{"compound": "pristine RuAl(110)", "system": "surface Ru atom (bonded to 6 Al and 4 Ru, and to Ti of the adsorbate; 0.1 Å below the adsorbate-free surface's top heavy atom) beside intact adsorbed TiF4, adsorbate coverage of 1.00 per nm²", "method": "r2SCAN ΔSCF on r2SCAN+rVV10 geometries", "remark": "its lab check passed, but had no case like this", "core-level Ru 3d5/2 binding-energy shift (relative to the substrate's own line) [eV]": 0.17, "initial-state part of the Ru 3d5/2 shift (relative to the substrate's own line) [eV]": 0.07, "final-state (screening) part of the Ru 3d5/2 shift (relative to the substrate's own line) [eV]": 0.10}